Computed values

formula; system; method; ionization energy [eV]
HfSSe; two-dimensional structure; SCAN; 6.0